Simulation summary

[Hartree-Fock] Al2SnI4Br2 in P1 (remark: doubtful: it includes the strain energy of another functional's geometry): energy of mixing from Al2SnI6 and Al2SnBr6 in the R3 structure = -9.374 meV/atom